Calculated properties

Within MACE-MPA-0 (machine-learned potential), Ga1 Lu2 S6 Sc1 (space group P-6m2) is found to have a lowest zone-centre optic mode frequency (negative when imaginary) of -94.53 cm-1.

Within MACE-MPA-0 (machine-learned potential), C4 Nb1 Ta3 (space group Pm-3m) is found to have a lowest zone-centre optic mode frequency (negative when imaginary) of 113.3 cm-1.

Within MACE-MPA-0 (machine-learned potential), Ge2 Hf1 O8 Si1 (space group C2/m) is found to have a lowest zone-centre optic mode frequency (negative when imaginary) of 96.99 cm-1.

Within DFT-r2SCAN, AgCuBr2 (space group P3m1) is found to have a lowest zone-centre optic mode frequency (negative when imaginary) of 20.13 cm-1.

indium monosulfide (space group I4/mcm) was studied in r²SCAN+SOC, where its lowest zone-centre optic mode frequency (negative when imaginary) equals -52.59 cm-1.

Al1 C2 Cu1 O6 (space group R-3) (under biaxial strain of +1.5% in the (0001) plane, other dimensions fixed) was studied in MACE-MPA-0 (machine-learned potential), where its lowest zone-centre optic mode frequency (negative when imaginary) equals 75.80 cm-1.

yttrium orthoaluminate (space group Cm) was studied in MACE-MPA-0 (machine-learned potential), where its lowest zone-centre optic mode frequency (negative when imaginary) equals -111.1 cm-1.

As4 Cd1 Mg4 Zn1 (space group Pm) was studied in DFT-PBEsol, where its lowest zone-centre optic mode frequency (negative when imaginary) equals 37.63 cm-1.